DFT results

HSE06 run on alpha-Al2O3 (R-3c), Ca on Al's site (remark: a lower state may be missing; a charge may not be stable; the carriers may be the host's own; the host's gap may be too narrow; not checked against measurements) finished: trap level Et − Ev (0/+1) = 0.88 eV, trap depth Ec − Et (0/+1) = 7.23 eV
LC-ωPBE-D3(BJ)/SMD//B3LYP-D4 run on wet-etch step in which aqueous OH⁻ breaks the Si-Ge bond of the SiGe cluster model SiH(GeH₃)(SiH₃)-GeH₃, with 3 extra water molecules treated explicitly, 1 mol L⁻¹ etchant, direct pathway involving no adduct (remark: this method missed its lab check; the change with temperature is unreliable; ωB97M-V's barriers for Ge and SiGe are far above those from measured etch rates) finished: log10 of the per-bond transition state theory rate in s⁻¹ at 80 °C in 1 M etchant = 0.3